DFT results

When beta-thallous nitrate is calculated with HSE06, the computed minimum direct band gap is 4.72 eV, the computed E_gap with SO coupling is 4.52 eV and the computed smallest same-k valence-to-conduction gap with SOC is 4.57 eV. We ran r²SCAN+rVV10 on orthorhombic In5Bi3 (Cmmm) and found that its In-5s N(E_F) per eV per In atom is 0.13, its In-5p N(E_F) per eV per In atom is 0.32, its Bi-6s N(E_F) per eV per Bi atom is 0.038 and its Bi-6p N(E_F) per eV per Bi atom is 0.61. We ran r2SCAN on orthorhombic LaPtAu (Pmma) and found that its density of states at the Fermi energy including spin-orbit interaction is 0.42 per eV per atom. When rhombohedral Rb4NaCe3O8 (R-3m) is calculated with HSE06, the computed electronic band gap is 0.39 eV. We ran r2SCAN on monoclinic CaGeSi (P2/m) and found that its average QTAIM charge of Ca is 1.37 e, its average QTAIM charge of Ge is -0.79 e and its average QTAIM charge of Si is -0.57 e. We ran r²SCAN+U+rVV10 on MnGe3Br8 (R-3m) and found that its elastic stiffness C11 is 48.4 GPa, its elastic stiffness C12 is 15.6 GPa, its elastic stiffness C13 is 10.0 GPa, its elastic stiffness C33 is 23.9 GPa, its elastic stiffness C44 is 6.0 GPa and its elastic stiffness C14 is 0.7 GPa. We ran r²SCAN+U+rVV10 on CsMn2PuBr8 (R-3) and found that its absolute value of the spin moment μ_S at the Mn site (SOC included) is 4.36 μB and its absolute value of the spin moment μ_S at the Pu site (SOC included) is 4.65 μB. We ran HSE06 on rhombohedral FrTl(SO4)2 (R-3) and found that its computed minimum direct band gap is 4.40 eV, its computed E_gap with SO coupling is 4.25 eV and its computed smallest same-k valence-to-conduction gap with SOC is 4.37 eV. We ran r2SCAN on rhombohedral YRh4In3 (R-3m) and found that its interband contribution to ε_2 at 3 eV is 12 and its interband contribution to ε_2 at 5 eV is 7.6. We ran r²SCAN+rVV10 on tetragonal ordered Na0.8Li0.2Bi (P4/mmm) and found that its interband contribution to ε_2 at 0.5 eV is 23, its interband contribution to ε_2 at 0.75 eV is 5.2, its interband contribution to ε_2 at 1 eV is 1.5, its interband contribution to ε_2 at 1.25 eV is 1.6, its interband contribution to ε_2 at 1.5 eV is 0.72 and its interband contribution to ε_2 at 2 eV is 0.49. We ran r²SCAN+U on monoclinic MnV3(PO4)4 (Pm) and found that its K_0 is 65 GPa. When Mg8Ni4B (Fd-3m) is calculated with r2SCAN, the Ni-3d N(E_F) per eV per Ni atom is 0.30 and the B-2p N(E_F) per eV per B atom is 0.29. When rhombohedral Sc4PtCu2Ag (R-3m) is calculated with r2SCAN, the K_0 is 106 GPa. When orthorhombic C5H5ClN4 (Cmce) is calculated with r²SCAN+rVV10, the m_e* (DOS) is 3.7 m0, the effective density of states at the conduction band edge at room temperature is 1.8e+20 cm⁻³, the CB1–CB2 separation is 0.00 eV, the hole effective mass is 2.7 m0, the m_h* (DOS) is 4.4 m0 and the VB effective density of states at room temperature is 2.3e+20 cm⁻³. When monoclinic C14H14O3 (P21) is calculated with r²SCAN+rVV10 shifted to the HSE06 gap, the long-wavelength refractive index is 1.79, the optical permittivity ε_opt is 3.19, the real part of the complex refractive index at 589 nm is 1.85, the long-wavelength birefringence is 0.394, the refractive-index anisotropy at 589 nm is 0.477 and the Abbe no. is 15. When tetragonal Ba3Ti2O6 (I4/mmm) is calculated with r²SCAN+U, the Ba-5d N(E_F) per eV per Ba atom is 0.084, the Ti-3d N(E_F) per eV per Ti atom is 0.57 and the O-2p N(E_F) per eV per O atom is 0.036.